Computed values

α-cristobalite SiO2(101) with 4.9 single silanols per nm², those unreacted O-H bonds that were held in place (1 per cell) around the step Hf-O-H* + TiCl4 → Hf-O-TiCl3* + HCl (earlier: HfCl4 binds at O-H and loses Cl as HCl, then H2O replaces the grafted group's Cl with OH, releasing HCl (three times)), 1.6 nm² cell by finite-field PBEsol (remark: not checked against measurements; the product may have lower forms; each bond is taken as a local mode) => combined infrared band strength of their stretches following the step, for polarisation normal to the surface 16 km/mol
Si(100)-(2×1) with 0.5 ML NH2 and 0.5 ML H (one of each on every dimer, NH2 all on one side of the row), those unreacted Si-H bonds that were held in place (2 per cell) around the step N-H* + MoO2Cl2 → N-MoO2Cl* + HCl, 1.2 nm² cell by finite-field PBEsol (remark: not checked against measurements; the product may have lower forms; each bond is taken as a local mode) => combined infrared band strength of their stretches following the step, for polarisation normal to the surface 19 km/mol
β-Si3N4(0001) with 6.0 NH2 and 6.0 NH per nm², those unreacted N-H bonds that were held in place (19 per cell) around the step N-H* + Hf(MeCp)2Me(OMe) → N-Hf(MeCp)2(OMe)* + CH4, 1.5 nm² cell by finite-field PBEsol (remark: not checked against measurements; the product may have lower forms; each bond is taken as a local mode) => combined infrared band strength of their stretches following the step, for polarisation normal to the surface 208 km/mol
(2×1)-reconstructed Ge(100) surface with each dimer atom capped by a single H, those unreacted Ge-H bonds that were held in place (6 per cell) around the step Ge-H* + HfCl4 → Ge-HfCl3* + HCl, 1.3 nm² cell by finite-field PBEsol (remark: not checked against measurements; each bond is taken as a local mode) => summed IR stretch intensity (before the step, E ⊥ surface) 151 km/mol
hydroxyl-terminated monoclinic HfO2(-111) with 2.3 terminal and 2.3 bridged OH per nm², those unreacted O-H bonds that were held in place (4 per cell) around the step O-H* + ZnEt2 → O-ZnEt* + C2H6, 1.3 nm² cell by finite-field PBEsol (remark: not checked against measurements; each bond is taken as a local mode) => summed IR stretch intensity (before the step, E ⊥ surface) 104 km/mol
(0001)-oriented α-Al2O3 with a hydroxylated surface (15.3 bridging OH sites/nm²), those unreacted O-H bonds that were held in place (16 per cell) around the step O-H* + Si(nPr)Cl3 → O-Si(nPr)Cl2* + HCl, 1.4 nm² cell by finite-field PBEsol (remark: not checked against measurements; the product may have lower forms; each bond is taken as a local mode) => combined infrared band strength of their stretches following the step, for polarisation normal to the surface 105 km/mol